At the PBEsol level, a magnesium substitutional (Mg_Ge) in diamond-cubic Ge (Fd-3m, #227) (defect charge of -2) shows a Mg–Ge distance to the 4 nearest Ge neighbors of 2.50 Å.